{"formula": "O on the S sublattice in 2D Janus MoSSe (2H, free-standing monolayer)", "xc": "HSE", "remark": "not checked against measurements", "formation energy for q = 0, chemical potentials from O2 gas and α-S [eV]": -0.79}
{"formula": "Hf_W in free-standing monolayer 2H-WSe2", "xc": "r2SCAN+rVV10", "remark": "not checked against measurements", "zero-charge defect formation energy, elemental metal reservoirs hcp Hf and bcc W [eV]": -1.02}
{"formula": "N_Se defect in a free-standing 1T-PtSe2 monolayer", "xc": "HSE", "remark": "a hybrid suits the metal reservoir poorly; not checked against measurements", "formation enthalpy of the neutral defect with respect to N2(g) and Se(s) [eV]": 3.64}
{"formula": "K adatom on a freestanding 1T-phase HfS2 monolayer", "xc": "r2SCAN+rVV10", "remark": "depends on the cell's size; not checked against measurements", "E_form (neutral, bcc K reference) [eV]": -1.96}
{"formula": "Zn on Mo's site in free-standing monolayer 2H-MoS2", "xc": "HSE", "remark": "a lower bound, as the guest's own compounds aren't counted; not checked against measurements", "defect formation energy in the neutral charge state, Mo-rich limit, hcp Zn reference [eV]": 5.86, "defect formation energy in the neutral charge state, S-rich limit, hcp Zn reference [eV]": 2.93}
{"formula": "free-standing 2H-WS2 ML with Mo at one W site and an H atom adsorbed beside it", "xc": "HSE", "remark": "not checked against measurements", "formation energy when neutral (from bcc Mo, H2 gas and bcc W) [eV]": 1.48}
{"formula": "substrate-free 1L 2H-MoSe2 with one Cu adatom", "xc": "rev-vdW-DF2", "remark": "not checked against measurements", "E^f[D^0] with fcc Cu as the Cu reservoir [eV]": 2.34}
{"formula": "Cu_Mo in free-standing monolayer 2H-MoTe2", "xc": "HSE", "remark": "a lower bound, as the guest's own compounds aren't counted; not checked against measurements", "ΔEf, neutral charge state, Mo-rich, Cu supplied by fcc Cu [eV]": 3.49, "ΔEf, neutral charge state, Te-rich, Cu supplied by fcc Cu [eV]": 2.49}